rigid-ion Morse (force field) predicts that a (001)-oriented surface of zirconium titanate in P2/c, monoclinic (10.2 Å film) has a surface energy σ of 1.4 J/m². RPBE predicts that a (110)-oriented surface of NaCl-type strontium telluride (11.9 Å film) (remark: doubtful: it includes the strain energy of another functional's geometry) has a surface energy σ of 0.5 J/m². r²SCAN+D3(BJ) predicts that the (110) surface of CsKF2 in P4/mmm (11.4 Å film) (remark: doubtful: it includes the strain energy of another functional's geometry) has a surface energy σ of 0.2 J/m². BLYP predicts that the (100) surface of Sc3Pb in I4/mmm (4.3 Å film) has a surface energy σ of 0.9 J/m².